Computed values

individual Mg adatom at the Rh(111) B-step with triangular microfacets by RPBE (remark: the same calculation in r2SCAN+rVV10 missed its lab check on metal adatoms) → E_ads(step foot) relative to the gas-phase atom (negative = exothermic) -2.657 eV
a single Al adatom at a B step (with a triangular microfacet) of Re(0001) by RPBE (remark: the same calculation in r2SCAN+rVV10 missed its lab check on metal adatoms) → E_ads(step foot) relative to the gas-phase atom (negative = exothermic) -3.967 eV
lone Sn adatom at a square-microfaceted A step on Ru(0001) by GGA-PBEsol (remark: the same calculation in r2SCAN+rVV10 missed its lab check on metal adatoms) → E_ads(step foot) relative to the gas-phase atom (negative = exothermic) -5.875 eV
single Sn adatom at a close-packed step on vicinal W(110) by RPBE (remark: the same calculation in r2SCAN+rVV10 missed its lab check on metal adatoms) → E_ads(step foot) relative to the gas-phase atom (negative = exothermic) -4.451 eV
lone Cr adatom at a square-microfaceted A step on Ni(111) by r2SCAN+rVV10 (remark: this method missed its lab check on metal adatoms) → E_ads(step foot) relative to the gas-phase atom (negative = exothermic) -3.476 eV
individual Ir adatom at the Zr(0001) B-step with triangular microfacets by GGA-PBEsol (remark: the same calculation in r2SCAN+rVV10 missed its lab check on metal adatoms) → E_ads(step foot) relative to the gas-phase atom (negative = exothermic) -9.591 eV
single Rh adatom at a close-packed step on vicinal V(110) by GGA-PBEsol (remark: the same calculation in r2SCAN+rVV10 missed its lab check on metal adatoms; the adatom is metastable, as it's lower once it enters or rearranges the surface) → E_ads(step foot) relative to the gas-phase atom (negative = exothermic) -7.808 eV
lone Ti adatom at a square-microfaceted A step on Ag(111) by r2SCAN+rVV10 (remark: this method missed its lab check on metal adatoms; the adatom is metastable, as it's lower once it enters or rearranges the surface) → E_ads(step foot) relative to the gas-phase atom (negative = exothermic) -3.341 eV
lone In adatom at a square-microfaceted A step on Hf(0001) by RPBE (remark: the same calculation in r2SCAN+rVV10 missed its lab check on metal adatoms; the program warned about an electronic state; the slab's magnetism may be an artefact) → E_ads(step foot) relative to the gas-phase atom (negative = exothermic) -2.943 eV
lone Al adatom at a square-microfaceted A step on Co(0001) by r2SCAN+rVV10 (remark: this method missed its lab check on metal adatoms) → E_ads(step foot) relative to the gas-phase atom (negative = exothermic) -4.570 eV
single W adatom at a close-packed step on vicinal Ta(110) by RPBE (remark: the same calculation in r2SCAN+rVV10 missed its lab check on metal adatoms) → E_ads(step foot) relative to the gas-phase atom (negative = exothermic) -6.955 eV
single Al adatom at a close-packed step on vicinal Pt(100) by GGA-PBEsol (remark: the same calculation in r2SCAN+rVV10 missed its lab check on metal adatoms) → E_ads(step foot) relative to the gas-phase atom (negative = exothermic) -6.369 eV
single Pd adatom at a close-packed step on vicinal Au(100) by GGA-PBEsol (remark: the same calculation in r2SCAN+rVV10 missed its lab check on metal adatoms) → E_ads(step foot) relative to the gas-phase atom (negative = exothermic) -3.967 eV
individual Cu adatom at the Ti(0001) B-step with triangular microfacets by RPBE (remark: the same calculation in r2SCAN+rVV10 missed its lab check on metal adatoms) → E_ads(step foot) relative to the gas-phase atom (negative = exothermic) -3.368 eV
individual Ag adatom at the Os(0001) B-step with triangular microfacets by r2SCAN+rVV10 (remark: this method missed its lab check on metal adatoms) → E_ads(step foot) relative to the gas-phase atom (negative = exothermic) -3.449 eV